DFT results

Compound	System	Theory	Remark	ΔE_seg of Si from the film centre (favourable if < 0) [eV per Si]
freestanding Hf0.5Zr0.5O2 membrane with (101) faces and 6 cation layers, derived from the tetragonal P42/nmc polymorph	indexed on a 3.6 × 3.6 × 5.2 Å cell, Hf and Zr in alternate planes, bare, doped with 1 Si for Hf per 45 Å² cell, dopants in the outermost cation layer	r²SCAN on r²SCAN+rVV10 geometries	the same calculation in r2SCAN+rVV10 missed its lab check; the doped film is only metastable	-0.289